We ran MACE-MPA-0 (machine-learned potential) on a neutral V_O center (site 3 of 4) in PbSnO2 (lead tin oxide) (I-4m2) (32-atom cell, chemical potentials of the pure elements) (remark: doubtful: it includes the strain energy of another functional's geometry) and found that its formation energy is 3.3 eV. When a neutral V_O center in α-gallium oxide (O-rich limit, 40-atom supercell) is calculated with r²SCAN (remark: doubtful: it includes the strain energy of another functional's geometry), the formation energy is 5.3 eV. We ran PET-OMAD-S (machine-learned potential) on a neutral As_Sb center in Al6P3Sb2As (C2) (36-atom cell, chemical potentials of the pure elements) and found that its formation energy is -0.8 eV. We ran GGA-PBE on a neutral S vacancy (site 1 of 6) in SnPS3 (Pc) (40-atom cell, from the pure elements) and found that its formation energy is 0.9 eV. When a neutral Au-on-P antisite in Na4AuCuP2 (C2/m) (32-atom cell, from the pure elements) is calculated with PET-OMat-S (machine-learned potential), the formation energy is 1.6 eV. When a neutral Ge_i center in Si2GeSn (Pmm2) (32-atom cell, chemical potentials of the pure elements) is calculated with DFT-LDA, the formation energy is 3.1 eV. We ran rev-vdW-DF2 on a neutral V_Zr center in Hf3Zr2N5 (hafnium zirconium nitride) (C2/m) (30-atom cell, chemical potentials of the pure elements) (remark: doubtful: it includes the strain energy of another functional's geometry) and found that its formation energy is 2.8 eV. We ran GGA-PBEsol on a neutral V_Ge center (next to 4 Si) in SiGe (R3m) (Ge-rich limit, 32-atom supercell) (remark: doubtful: it includes the strain energy of another functional's geometry) and found that its formation energy is 3.2 eV.